Simulation summary

When an isolated pair of neutral Cd and Cs atoms (lowest electronic state found, relative to the separate atoms) is calculated with scalar-relativistic CCSD(T) (remark: not checked against measurements), the pair interaction energy at an interatomic distance of 1 Å is 304.4 eV, the pair interaction energy at an interatomic distance of 1.1 Å is 195.9 eV, the pair interaction energy at an interatomic distance of 1.2 Å is 128.9 eV, the pair interaction energy at an interatomic distance of 1.3 Å is 86.80 eV, the pair interaction energy at an interatomic distance of 1.4 Å is 59.73 eV and the pair interaction energy at an interatomic distance of 1.5 Å is 41.83 eV. We ran transition-state theory on rev-vdW-DF2//r2SCAN+rVV10 on the reaction Cl* + H* → HCl(g) (recombinative desorption) at neighbouring atoms of two dimers in one row (Ge-Cl and Ge-H) on otherwise clean Si₀.₅Ge₀.₅(001)-(2×1) coherently strained to Si (−2.0% strain) (lateral cell area of 2.36 nm²) (remark: r2SCAN+rVV10 missed its lab check on barriers; one random arrangement of the alloy; the products lie above the transition state; the saddle may be that of another motion) and found that its common logarithm of the reaction rate constant over the barrier (s⁻¹) at T = 400 °C is 5.7, its common logarithm of the reaction rate constant over the barrier (s⁻¹) at T = 600 °C is 7.7, its common logarithm of the reaction rate constant over the barrier (s⁻¹) at T = 800 °C is 9.0 and its common logarithm of the reaction rate constant over the barrier (s⁻¹) at T = 1000 °C is 9.8. When the recoil ejection of SiF from the surface of initially bare Si(100), with buckled dimers (p(2×2)), then modified (added HF: 0.8 per nm²) (kick along the outward normal to the group SiF as a whole, which has 3 Si-Si bonds to the surface and whose Si lies 1.49 Å below the highest atom, 1.18 nm² cell at 0 K) is calculated with HSE06 on r2SCAN geometries (remark: the same calculation in r2SCAN missed its lab check on differences between elements' cohesive energies), the E_removal (neutral SiF to infinite separation, unrelaxed) is 6.38 eV. We ran hybrid DFT (HSE06) on N_O in amorphous In-Ga oxide (In:Ga = 1:1) (original O-site coordination: 1 Ga + 2 In at 1.83, 2.09 and 2.10 Å, respectively) (remark: a learned potential made the glass; not checked against measurements, and a related check on crystals missed; a single hole may be bound too weakly; one site in one model) and found that its (0/−) defect level below the bottom of the conduction band is 0.40 eV and its (0/−) defect level above the top of the valence band is 2.10 eV. We ran PBE0-D3(BJ)//ωB97X-D3(BJ) on gaseous AsF2Cl (name: chlorodifluoroarsine) and found that its vertical IE is 11.69 eV. When the reaction Ru(cymene)(chd) → Ru(cymene)* + chd* (Ru(cymene)(chd) = (1,3-cyclohexadiene)(p-cymene)ruthenium) at a full inhibitor layer of aniline (bound by aniline → C6H6N* + ½ H2; 1.9 per nm²) on clean Ru(0001) surface (at a gas pressure of 10 Pa, in a 1.57 nm² simulation cell) is calculated with transition-state theory on rev-vdW-DF2//r2SCAN+rVV10 (remark: not checked against measurements; a spectator ligand has slipped on or left its metal; from a constrained structure, not a true saddle; its electronic state is in doubt; with estimated vibrations), the common logarithm of the forward reaction rate coefficient (per second, from the adsorbed state) at 250 °C is -7.7. We ran harmonic transition-state theory on r2SCAN+rVV10//rev-vdW-DF2 on CH₃OH* → CH₃O* + H* on Al/Co-terminated CoAl(110) (remark: the same calculation in rev-vdW-DF2 missed its lab check on barriers; the slab's lower magnetic state isn't used) and found that its base-10 logarithm of the forward reaction rate constant in s⁻¹ at 200 °C is 10.5, its base-10 logarithm of the forward reaction rate constant in s⁻¹ at 300 °C is 10.9, its base-10 logarithm of the forward reaction rate constant in s⁻¹ at 400 °C is 11.2, its log10 k_b (s⁻¹ per site, unit coverages) at 300 °C is -2.6 and its log10 γ at 300 °C, γ = reaction probability per gas-surface collision is -0.1. We ran LAK on r2SCAN geometries on an O atom (bonded to 2 Ga and 1 Zn; 3.92 Å from the defect) at interstitial H (charge +1; as a hydroxyl; nearest metals Ga at 2.4 Å, In at 2.7 Å, In at 2.7 Å, Ga at 3.0 Å and Zn at 3.3 Å) in amorphous In-Ga-Zn oxide (In:Ga:Zn = 1:3:2) (remark: such values missed their lab check; a learned potential made the glass) and found that its ¹⁷O QCC (C_Q) is 5.33 MHz. We ran RPBE//rev-vdW-DF2 on BCl₃(a) → BCl₂(a) + Cl(a) on the Ir(111) facet (remark: not checked against measurements) and found that its reaction energy for separately adsorbed reactants and products is -0.44 eV. When the reaction TaCl5 → TaCl4* + Cl* at a full inhibitor layer of aniline (bound by aniline → C6H6N* + ½ H2; 5.4 per nm²), less one molecule per cell, on bare Cu(111) (1.48 nm² cell) is calculated with optB88-vdW//r2SCAN+rVV10 (remark: not checked against measurements; from a constrained structure, not a true saddle; the top may be a constrained point on the way into the layer), the transition-state energy referenced to the reactants at infinite separation is 1.74 eV, the energy barrier with respect to the adsorbed state is 2.37 eV and the change in transition-state energy on inhibition, inhibited minus uninhibited, most favourable site on each surface is 2.51 eV. When a C atom (bonded to N and 2 C; 3.3 Å above the adsorbate-free surface's top heavy atom) of intact adsorbed benzotriazole on TiN(100) (clean surface) (at a coverage of 0.86/nm²) is calculated with r2SCAN+rVV10, the C–N bond length is 1.36 Å, the minimum C–C bond length is 1.39 Å and the length of the longest carbon–carbon bond is 1.41 Å. When Cl on N's site in wurtzite GaN (space group P63mc) is calculated with r2SCAN with HSE06 band edges + a hydrogenic model with r2SCAN's band mass (remark: the host's gap may be too narrow), the (2+/+) defect level above the top of the valence band is 3.10 eV, the (2+/+) defect level below the bottom of the conduction band is 0.11 eV, the (+/0) defect level above the top of the valence band is 3.19 eV and the (+/0) defect level below the bottom of the conduction band is 0.03 eV. We ran r2SCAN+rVV10 on r2SCAN geometries on an extra Cu atom in amorphous MgAl2O4 (charge 0, mean over cells' lowest sites) (remark: not checked against measurements; a learned potential made the glass) and found that its formation energy with μ_Cu = E(bulk Cu) is 2.83 eV and its solution energy relative to an isolated Cu atom is -1.31 eV. We ran rev-vdW-DF2//r2SCAN+rVV10 on tricarbonyl(trimethylenemethane)ruthenium adsorbed on a full inhibitor layer of 2,2,6,6-tetramethyl-3,5-heptanedione (enol) (bound by Hthd + OH* → C11H19O2* + H2O; 1.4 per nm²), less one molecule per cell, on amorphous SiO2 with 4.1 OH per nm² (1.45 nm² cell) (remark: not checked against measurements; one patch of a glass that a learned potential made; the slab has a lower form) and found that its adsorption energy for molecular (undissociated) adsorption, negative if favorable is -0.69 eV. We ran r2SCAN+rVV10 on single Sb atom on freestanding 1T-PtSe₂ monolayer with two Se vacancies at nearest sites on opposite faces (where the adatom comes to rest) and found that its Bader effective charge of Sb, positive for electron loss is 0.68 e, its Hirshfeld magnetic moment of Sb is 0.15 μ_B, its net spin moment is 1 μ_B and its minimum Sb–Pt distance is 2.61 Å. When the gas-phase reaction Ga(nacnac) → Ga + nacnac (nacnac: N,N'-dimethyl-2,4-pentanediiminato) is calculated with CCSD(T)//PBE0-D3(BJ) (remark: not checked against measurements), the bond strength as the dissociation enthalpy at T = 298 K is 391.3 kJ mol⁻¹. When the reaction SiH4* + Br* → SiH3* + HBr* on Si-terminated NbSi2(10-12) is calculated with rev-vdW-DF2 (remark: this method missed its lab check; the surface itself rearranges; a lower path, on which other bonds change too, may exist; only an estimate, as no saddle converged), the activation barrier from reactants adsorbed at infinite separation is 1.82 eV. When a complex of Si incorporated on the Hf sublattice and F incorporated on the O sublattice in monoclinic ZrHfO₄ (space group Pc) (polar orthorhombic phase, Hf and Zr in alternate (001) planes, charge -1, on the O site with 2 Hf at 2.13 to 2.25 Å and 2 Zr at 2.13 to 2.26 Å, atom: Hf with 6 O at 2.06 to 2.20 Å and 1 F at 2.10 Å, 2.1 Å from the defect) is calculated with PBEsol ΔSCF on r2SCAN geometries (remark: such values missed their lab check, which had only other elements; the frozen core may make Hf's shifts 10 to 20% too large), the Hf 4f binding energy shift with respect to the pristine bulk is -0.34 eV. When a complex of a native Ga interstitial and C incorporated on the O sublattice in beta-Ga₂O₃ (space group C2/m) (defect charge +3, 4-fold Ga site (Ga–O 1.84–1.87 Å) and 3-fold O site (O–Ga 1.84–1.94 Å)) is calculated with DFT (r2SCAN) (remark: such values missed their lab check), the ΔE_B(O 1s) w.r.t. perfect bulk (initial-state approx., 1 atom, 1.8 Å from defect center) is 2.48 eV, the ΔE_B(O 1s) w.r.t. perfect bulk (initial-state approx., 1 atom, 2.1 Å from defect center) is 1.24 eV, the ΔE_B(O 1s) w.r.t. perfect bulk (initial-state approx., 1 atom, 2.4 Å from defect center) is 0.72 eV, the ΔE_B(O 1s) w.r.t. perfect bulk (initial-state approx., 1 atom, 2.7 Å from defect center) is 3.11 eV, the ΔE_B(O 1s) w.r.t. perfect bulk (initial-state approx., 1 atom, 3.0 Å from defect center) is 1.53 eV and the ΔE_B(O 1s) w.r.t. perfect bulk (initial-state approx., 1 atom, 3.2 Å from defect center) is 1.70 eV. We ran r2SCAN+rVV10//rev-vdW-DF2 on the reaction Al(N(CH3)2)2(CH3)* → Al(N(CH3)2)(CH3)* + N(CH3)2* on Al-terminated Al3Ta(110) (remark: the same calculation in rev-vdW-DF2 missed its lab check) and found that its E_a from the adsorbed reactant is 0.91 eV and its transition-state energy referenced to the vapor-phase reactant is -2.18 eV. When a near-interfacial N-DB (backed by 2 Si, H added) in the Si₄O₅N₂/Si(001) stack (at a depth of 3.7 Å in amorphous Si₄O₅N₂ from interface 2) is calculated with hybrid DFT (HSE06) (remark: one site in one model; a lower structure may be missing; not checked against measurements), the passivation reaction energy referenced to molecular H₂ (E_F at Si mid-gap, negative = exothermic) is -2.28 eV. We ran ωB97M-V/SMD//B3LYP-D4 with 12 explicit outer waters on aqueous [MoOF2(OH)3]²⁻ (octahedral, doublet) and found that its summed IAO partial charge of the outer waters is -0.56 e. We ran HSE06 on r2SCAN geometries on an O atom (bonded to 1 In, 1 Ga and 1 Zn; 2.43 Å from the defect) at interstitial H (charge -1; as H on metal; nearest metals Ga at 1.6 Å, Zn at 1.8 Å, Ga at 2.9 Å, In at 3.0 Å and Ga at 3.2 Å) in InGaZnO₄ in the amorphous phase (remark: such values missed their lab check; a learned potential made the glass; usually not the lowest form at this charge) and found that its ¹⁷O QCC (C_Q) is 5.54 MHz. When gaseous TaCl3(NMe2) (name: trichloro(dimethylamido)tantalum) is calculated with PBE0-D3(BJ)//ωB97X-D3(BJ) (remark: not checked against measurements; a ground state's spin is unsure), the adiabatic electron affinity E_ea is 0.99 eV and the first VDE of the corresponding monoanion is 1.59 eV.